formula & space group & functional & result \\
\hline
EuThF$_6$ & Cmme & r²SCAN+U & average on-site plus induced spin moment μ$_s$ per Eu 6.99 μB \\
HfTaSe$_4$ & P2/m & r²SCAN+rVV10 & average Bader charge of Hf 1.99 e; average Bader charge of Ta 1.80 e; average Bader charge of Se -0.95 e \\
antiferrodistortive EuTiO$_3$ & - & r²SCAN & Eu-site V$_{zz}$ -10.4 ×10²¹ V/m²; Eu-site field-gradient asymmetry parameter 0.00; Eu quadrupolar coupling constant C$_Q$ (absolute value) 226 MHz; highest ν$_{NQR}$(Eu) 67.9 MHz; Ti-site V$_{zz}$ 0.15 ×10²¹ V/m²; Ti-site field-gradient asymmetry parameter 0.00 \\
kotoite-type Cd$_3$(BO$_3$)$_2$ & - & HSE06 & calculated E$_g$^dir 3.23 eV; bandgap calculated with spin–orbit coupling (SOC) 3.23 eV \\
FePd3 & I4/mmm & r²SCAN & d$_{NN}$(Fe–Pd) 2.71 Å; shortest Pd–Pd distance 2.72 Å \\
Y$_4$RuPd & C2/c & r²SCAN & Pd quadrupolar coupling constant C$_Q$ (absolute value) 131 MHz; highest ν$_{NQR}$(Pd) 37.8 MHz \\
MgIr$_2$Al & Fm$\bar{3}$m & r²SCAN & ε$_2$ at 3 eV excluding the intraband (Drude) term 13; ε$_2$ at 5 eV excluding the intraband (Drude) term 6.8 \\
Sc3NiIr & Pmmn & r²SCAN & mean atomic volume 18.4 A^3/atom \\